Computed values

formula & space group & theory & remark & formation energy from the elements [eV per atom] \\
\hline
Mg4CuPdGe2 & P-6m2 & DFT (PBEsol) & - & -0.25 \\
W$_2$FePt$_9$ & P4/mmm, No. 123 & DFT (PBEsol) & - & -0.16 \\
Fe$_3$GaSn$_2$ & P6/mmm, No. 191 & SCAN & not the ground state & -0.05 \\
CrNb$_2$AlC$_3$ & R3m, No. 160 & PET-OMat-S (machine-learned potential) & - & -0.21 \\
CdAsP & C2, No. 5 & DFT (r2SCAN) & - & -0.15 \\
Au$_4$Ni$_3$ & Cm, No. 8 & DFT (r2SCAN) & doubtful: it includes the strain energy of another functional's geometry & 0.13 \\
TaIrCoCu & F$\bar{4}$3m, No. 216 & MS-PBEl & - & -0.24 \\
Cd$_3$Sn$_3$S$_4$Se$_2$ & C2/m, No. 12 & PET-MAD-S 1.6 (machine-learned potential) & - & -0.56 \\
ordered Mg$_{0.25}$Cd$_{0.75}$S$_{0.875}$Se$_{0.125}$ & P3m1, No. 156 & DFT (PBEsol) & - & -0.80 \\
Fe$_7$Si & I4/mmm, No. 139 & DFT (PBEsol) & - & -0.18 \\
VRuNiPt & Pmmm, No. 47 & MACE-MPA-0 (machine-learned potential) & - & -0.32 \\
ScTiP$_2$ & R$\bar{3}$m, No. 166 & DFT (PBEsol) & - & -1.36 \\